First-principles data

amorphous HfO2 with 6.7×10¹⁴ OH/cm², reaction [C6H6N]* + Hf(OiPr)4 → OiPr* + [C6H6N]Hf(OiPr)3 (Hf(OiPr)4 = tetraisopropoxohafnium) at a full inhibitor layer of aniline (bound by aniline + OH* → C6H6N* + H2O; 4.2 per nm²), less one molecule per cell,, in-plane cell area 1.19 nm² | HSE06-D3(BJ)//r²SCAN+rVV10 (remark: not checked against measurements; crowded by its periodic images; from a constrained structure, not a true saddle; one patch of a glass that a learned potential made) | activation barrier (from the adsorbed state): 0.76 eV